When cubic GaAuHf (F-43m, #216) is calculated with HLE16 (remark: doubtful), the mean high-frequency relative permittivity is 28.48 and the long-wavelength index of refraction (isotropic average) is 5.337.
When rhombohedral Cu3Cs2RbP2 (R-3m, #166) is calculated with DFT-PBEsol, the mean high-frequency relative permittivity is 7.058 and the long-wavelength index of refraction (isotropic average) is 2.657.
We ran DFT-PBEsol on rutile-type CaBr2 and found that its mean high-frequency relative permittivity is 3.246, its long-wavelength index of refraction (isotropic average) is 1.802 and its birefringence n∥ − n⊥ relative to the optic axis is 0.028.
We ran HLE16 on trigonal AlCsAsH (P3m1, #156) and found that its mean high-frequency relative permittivity is 5.158, its long-wavelength index of refraction (isotropic average) is 2.271 and its birefringence n∥ − n⊥ relative to the optic axis is -0.414.
Measurements on AlN (F-43m) find an electronic permittivity of 4.2 (zinc blende). Measurements on AlN (P63mc) find a refractive index of 2.15 (at 413.3 nm). We ran DFT-PBEsol on AlN (F-43m) and found that its mean high-frequency relative permittivity is 4.638, its long-wavelength index of refraction (isotropic average) is 2.154 and its birefringence n∥ − n⊥ relative to the optic axis is 0.000.
When rhombohedral ordered ZnSe0.25Te0.75 (R3m, #160) is calculated with DFT-PBEsol (remark: doubtful), the mean high-frequency relative permittivity is 9.085 and the long-wavelength index of refraction (isotropic average) is 3.014.